Computed values

an O vacancy holding one H in amorphous In-Sn-Zn oxide (In:Sn:Zn = 3:1:2), charge -1, with H bonded to Zn at 1.71 Å, In at 1.89 Å, and 2.54 Å from the nearest O | DFT-r2SCAN (remark: a learned potential made the glass; this method's wavenumbers just missed their lab check) | harmonic ν<sub>max</sub> of H: 1501 cm^-1 | Q<sub>B</sub>(H): -0.46 e
O vacancy holding one H in amorphous In-Ti oxide (In:Ti = 5:1), q = +1, d(H–In) = 1.93, 2.24, 2.25 Å, shortest d(H–O) = 2.69 Å | DFT-r2SCAN (remark: a learned potential made the glass; this method's wavenumbers just missed their lab check) | harmonic ν<sub>max</sub> of H: 1211 cm^-1 | Q<sub>B</sub>(H): -0.48 e
O vacancy holding one H in amorphous In-Si oxide (In:Si = 14:1), q = -1, H–In = 1.77 and 2.32 Å, nearest O at 2.57 Å from H | DFT-r2SCAN (remark: a learned potential made the glass; this method's wavenumbers just missed their lab check) | harmonic ν<sub>max</sub> of H: 1622 cm^-1 | Q<sub>B</sub>(H): -0.41 e
one H trapped in an O vacancy in amorphous SnO<sub>2</sub>, q = +1, H–Sn = 1.77 and 2.18 Å, nearest O at 2.38 Å from H | DFT-r2SCAN (remark: a learned potential made the glass; this method's wavenumbers just missed their lab check) | harmonic ν<sub>max</sub> of H: 1664 cm^-1 | Q<sub>B</sub>(H): -0.40 e
an O vacancy holding one H in amorphous In-Al-Zn oxide (In:Al:Zn = 3:1:2), charge -1, with H bonded to Al at 1.61 Å, Al at 1.83 Å, and 2.44 Å from the nearest O | DFT-r2SCAN (remark: a learned potential made the glass; this method's wavenumbers just missed their lab check) | harmonic ν<sub>max</sub> of H: 1929 cm^-1 | Q<sub>B</sub>(H): -0.82 e
an O vacancy holding one H in amorphous In-Sc oxide (In:Sc = 5:1), charge +1, with H bonded to In at 1.88 Å, Sc at 2.28 Å, and 2.69 Å from the nearest O | DFT-r2SCAN (remark: a learned potential made the glass; this method's wavenumbers just missed their lab check) | harmonic ν<sub>max</sub> of H: 1334 cm^-1 | Q<sub>B</sub>(H): -0.53 e
H interstitial in an amorphous In-Al mixed oxide (In:Al = 2:1 by moles of metal), q = -1, H–In = 1.80 and 2.02 Å, nearest O at 2.37 Å from H | DFT-r2SCAN (remark: a learned potential made the glass; this method's wavenumbers just missed their lab check) | harmonic ν<sub>max</sub> of H: 1589 cm^-1 | Q<sub>B</sub>(H): -0.42 e
interstitial H in amorphous In-Ge oxide (In:Ge = 5:1), charge -1, with H bonded to In at 1.93 Å, In at 2.03 Å, and 2.48 Å from the nearest O | DFT-r2SCAN (remark: a learned potential made the glass; this method's wavenumbers just missed their lab check) | harmonic ν<sub>max</sub> of H: 1208 cm^-1 | Q<sub>B</sub>(H): -0.45 e